First-principles data

CH3CH2OH(ads) → CH2CH2OH(ads) + H(ads) on Ru(0001) with 1.3 nm⁻² of preadsorbed 2,3-dimethylbutadiene (1.59 nm² cell, dmbd: 2,3-dimethylbutadiene) was studied in RPBE//rev-vdW-DF2 (remark: any barrier to entering the layer is left out), where its energy of the transition state relative to the gas-phase reactant equals 1.07 eV.
Within optB88-vdW//rev-vdW-DF2, the reaction Ni(tmeda)Cl2* → Ni(CH3N(CH2)CH2CH2N(CH3)CH3)Cl2* + H* on Al/Ni-terminated NiAl(110) precovered with 7.3 CH3 per nm² (1.64 nm² cell, tmeda: tetramethylethylenediamine) (remark: the same calculation in rev-vdW-DF2 missed its lab check on clean surfaces' barriers; any barrier to entering the layer is left out; further bonds break past the saddle) is found to have an energy of the transition state relative to the gas-phase reactant of 0.03 eV.
Within RPBE//rev-vdW-DF2, *NH3 → *NH2 + *H on CH2CHCHCH2*-precovered Mo(110), 1.8 CH2CHCHCH2* nm⁻² (simulation cell of 1.12 nm² in the surface plane) (remark: the layer has a lower arrangement that the search missed; any barrier to entering the layer is left out) is found to have an energy of the transition state relative to the gas-phase reactant of 0.43 eV.
HI* dissociation into H* and I* on PF3-covered Ir(111) (PF3 coverage 2.9 nm⁻²) (simulation cell of 1.03 nm² in the surface plane) was studied in RPBE//rev-vdW-DF2 (remark: any barrier to entering the layer is left out; the saddle is mainly another motion than the bond's breaking), where its energy of the transition state relative to the gas-phase reactant equals 0.12 eV.
SiH2I2* scission to SiHI2* + H* on Si-terminated PtSi (011) (axis convention b < a < c) precovered by 10.1 F nm⁻² (simulation cell of 1.58 nm² in the surface plane) was studied in RPBE//rev-vdW-DF2 (remark: the layer has a lower arrangement that the search missed; the surface itself rearranges; counts from the reactant's rearranged layer; the top may be too high, as its layer is in a higher form than the reactant's; may include a further rebuilding of the surface; any barrier to entering the layer is left out), where its energy of the transition state relative to the gas-phase reactant equals 1.34 eV.
the reaction NiCp(NO)* → Ni(NO)* + (Cp)* on Ni/Si-terminated NiSi(111) precovered with 5.2 CH3 per nm² (1.16 nm² cell) was studied in r²SCAN+rVV10//rev-vdW-DF2 (remark: the same calculation in rev-vdW-DF2 missed its lab check on clean surfaces' barriers; the layer rearranges into a higher form than its reference, and a lower one may exist; a lower path may have been missed), where its energy of the transition state relative to the gas-phase reactant equals 0.98 eV.
bond cleavage in HCOOH* to yield HCOO* and H* on Rh(111) with an acetylacetonate adlayer of 1.9 ligands nm⁻² (1.57 nm² cell, acac: acetylacetonate) was studied in optB88-vdW//rev-vdW-DF2 (remark: the same calculation in rev-vdW-DF2 missed its lab check on clean surfaces' barriers; any barrier to entering the layer is left out), where its energy of the transition state relative to the gas-phase reactant equals -0.60 eV.
the reaction SiH3CH3* → SiH2CH3* + H* on Si-terminated tetragonal MoSi2(112) precovered with 6.5 Br per nm² (1.24 nm² cell) was studied in RPBE//rev-vdW-DF2 (remark: the layer has a lower arrangement that the search missed; the surface itself rearranges; the layer rearranges into a higher form than its reference, and a lower one may exist), where its energy of the transition state relative to the gas-phase reactant equals 2.22 eV.
the decomposition of SiH2I2* to SiHI2* + H* over silicon-terminated TaSi2(10-12) with preadsorbed chlorine (9.2 atoms/nm²) (simulation cell of 1.53 nm² in the surface plane) was studied in RPBE//rev-vdW-DF2 (remark: the layer has a lower arrangement that the search missed; the surface itself rearranges; counts from the reactant's rearranged layer; the top may be too high, as its layer is in a higher form than the reactant's; may include a further rebuilding of the surface; the layer is metastable), where its energy of the transition state relative to the gas-phase reactant equals 3.24 eV.
the reaction Ti(N(CH3)2)2Cl2* → Ti(N(CH3)2)Cl2* + N(CH3)2* on Si-terminated C54-TiSi2(111) precovered with 13.9 H per nm² (simulation cell of 1.36 nm² in the surface plane) was studied in RPBE//rev-vdW-DF2 (remark: the surface itself rearranges; the layer rearranges into a higher form than its reference, and a lower one may exist; may include a further rebuilding of the surface; getting through the layer probably has a higher barrier), where its energy of the transition state relative to the gas-phase reactant equals 1.95 eV.
Within RPBE//rev-vdW-DF2, the surface reaction WOCl4* → WCl4* + O* on silicon-terminated tetragonal WSi2(112) precovered with 3.2 N(CH3)2/nm² (simulation cell of 1.24 nm² in the surface plane) (remark: the barrier may be far too high, as the path may not begin at the reactant's lowest pose; the surface itself rearranges; the path may rise further; any barrier to entering the layer is left out; only an estimate, as no saddle converged) is found to have an energy of the transition state relative to the gas-phase reactant of 1.24 eV.
Within optB88-vdW//rev-vdW-DF2, the reaction Al(CH3)3* → Al(CH3)2* + CH3* on Al-terminated γ-TiAl(110) precovered with 8.8 CH3 per nm² (1.37 nm² cell) (remark: the same calculation in rev-vdW-DF2 missed its lab check on clean surfaces' barriers; the layer has a lower arrangement that the search missed; the saddle has no imaginary mode on a rigid slab; the surface itself rearranges; the layer rearranges into a higher form than its reference, and a lower one may exist; the search may have missed a lower arrangement of the layer; may include a further rebuilding of the surface; the layer is metastable) is found to have an energy of the transition state relative to the gas-phase reactant of 1.87 eV.
Within rev-vdW-DF2, the reaction Si2Cl6* → 2 SiCl3* on Ni-terminated δ-Ni2Si(100) (axes b < a < c) precovered with 3.8 Cl per nm² (1.05 nm² cell) (remark: this method missed its lab check on clean surfaces' barriers; the barrier may be too high, as the path starts above the reactants' lowest state; the surface itself rearranges; the layer rearranges into a higher form than its reference, and a lower one may exist; any barrier to entering the layer is left out; only an estimate, as no saddle converged) is found to have an energy of the transition state relative to the gas-phase reactant of -0.73 eV.
Within optB88-vdW//rev-vdW-DF2, the reaction TaBr5* → TaBr4* + Br* on Al-terminated Al3Ta(110) precovered with 7.2 Br per nm² (1.4 nm² cell) (remark: the same calculation in rev-vdW-DF2 missed its lab check on clean surfaces' barriers; the layer has a lower arrangement that the search missed; the surface itself rearranges; the layer rearranges into a higher form than its reference, and a lower one may exist; may include a further rebuilding of the surface; only an estimate, as no saddle converged) is found to have an energy of the transition state relative to the gas-phase reactant of 0.37 eV.
the decomposition of MoF6* to MoF5* + F* over silicon-terminated Mo3Si(110) with preadsorbed chlorine (7.4 atoms/nm²) (simulation cell of 1.35 nm² in the surface plane) was studied in optB88-vdW//rev-vdW-DF2 (remark: the same calculation in rev-vdW-DF2 missed its lab check on clean surfaces' barriers; the layer rearranges into a higher form than its reference, and a lower one may exist; any barrier to entering the layer is left out), where its energy of the transition state relative to the gas-phase reactant equals -0.88 eV.
the reaction Ru(Me-amd)2(CO)2* → Ru(Me-amd)2(CO)* + CO* on Al-terminated RuAl(100) precovered with 14.9 Al per nm² (1.61 nm² cell, Me-amd: N,N'-dimethylacetamidinate) was studied in optB88-vdW//rev-vdW-DF2 (remark: the same calculation in rev-vdW-DF2 missed its lab check on clean surfaces' barriers; the saddle has no imaginary mode on a rigid slab; the surface itself rearranges; the layer is metastable; an earlier saddle may be higher), where its energy of the transition state relative to the gas-phase reactant equals -1.82 eV.
the reaction Cu(P(CH3)3)(Cp)* → Cu(P(CH3)3)* + (Cp)* on Al/Cu-terminated θ-CuAl2(101) was studied in optB88-vdW//rev-vdW-DF2 (remark: the same calculation in rev-vdW-DF2 missed its lab check; the saddle has no imaginary mode on a rigid slab), where its energy of the transition state relative to the gas-phase reactant equals -1.81 eV.
the surface reaction RuCl2(CO)3* → RuCl(CO)3* + Cl* on CsCl-type RuSi (110), Ru/Si-terminated, carrying 4.1 I per nm² beforehand (simulation cell of 0.97 nm² in the surface plane) was studied in optB88-vdW//rev-vdW-DF2 (remark: the same calculation in rev-vdW-DF2 missed its lab check on clean surfaces' barriers; any barrier to entering the layer is left out), where its energy of the transition state relative to the gas-phase reactant equals -1.13 eV.